Simulation summary

low-density amorphous InGaZnO<sub>4</sub> (5.24 g/cm³), O atom (bonded to 2 Ga and 1 Zn; 3.50 Å from the defect) at an O vacancy holding one H (charge -1; as H on metal; the missing O was bonded to 1 In and 2 Zn; nearest metals Zn at 1.9 Å, In at 2.4 Å, Zn at 2.8 Å, Ga at 3.2 Å and Ga at 3.4 Å) | r2SCAN (remark: not checked against measurements; a learned potential made the glass; metals trap two of the electrons, and in HSE06 such forms are almost never as stable as charge +1; without the cell's charged background, about 0.2 eV higher per unit of positive charge; with the core hole its sign may differ) | initial-state O 1s binding energy relative to the average for oxygen in the defect-free film 0.55 eV | initial-state O 1s core-level binding energy shift relative to the same atom in the defect-free structure 0.59 eV